First-principles data

| Formula | Symmetry | System | Method | Remark | Result | lab value |
|---|---|---|---|---|---|---|
| Ru8B3 | #194 | slab: large | DFT-r2SCAN | −0.62 eV on another face | r2SCAN adsorption energy of N relative to that of O -0.33 eV | - |
| KMg2RhSb3O12H | #2 | - | DFT-r2SCAN | - | modulus of elasticity in shear 52 GPa; Young's modulus of elasticity 133 GPa | - |
| Ni2IrPt2 | R-3m | - | DFT-r2SCAN | - | modulus of elasticity in shear 109 GPa; Young's modulus of elasticity 284 GPa | - |
| calcium silicofluoride (CaSiF6) | #148 | - | DFT-r2SCAN | - | density 2.80 g cm⁻³; formation energy ΔEcp relative to the most competing phases -65 meV/atom; crystal binding energy relative to isolated atoms 5.27 eV atom⁻¹ | CaSiF6 (phase not stated): density = 2.66 g/cm³ (291 K) |
| LiB6C | Immm | - | r²SCAN, harmonic | - | r2SCAN frequency of the lowest optical mode at Γ (negative values denote imaginary frequencies) 165 cm⁻¹; r2SCAN maximum zone-center phonon frequency without the nonanalytic correction 1123 cm⁻¹; lowest cell-doubling phonon frequency (r2SCAN, negative if imaginary) 165 cm⁻¹; frequency of the leading phonon instability in r²SCAN (negative, 0 if no mode is unstable) 0 cm⁻¹; upper limit of the r2SCAN phonon spectrum 1131 cm⁻¹; average phonon frequency ⟨ω⟩ calculated with r2SCAN 693 cm⁻¹ | - |
| ScYLu2C3 | #17 | - | r²SCAN+rVV10 | - | magnetic moment 0.00 Bohr magnetons per atom | - |
| Be2NiMnAl2O8 | P21/c | - | r²SCAN+U | - | density 4.38 g cm⁻³ | - |
| CaAlO4B | #37 | - | DFT-r2SCAN | - | formation energy -3.14 eV atom⁻¹ | - |
| cesium calcium phosphate (CsCaPO4) | #82 | - | DFT-r2SCAN | - | average volume per atom 20.8 Å3/atom | - |
| wurtzite ZnO | P63mc | - | DD-r²SCANH with spin-orbit coupling | - | DD-r²SCANH direct–fundamental gap difference Eg,dir − Eg 0.00 eV | - |
| Ti8N5 | #25 | without spin polarization | DFT-r2SCAN | - | average volume per atom 11.6 Å3/atom | - |
| Sn7Ge9O24 | #146 | - | evGW0 | - | computed Eg 4.57 eV | - |